BeMg3S2Se2 (R3m, no. 160), (10-10) in-plane biaxial strain of -2.25%
functional: M05
calculated minimum direct energy gap: 4.925 eV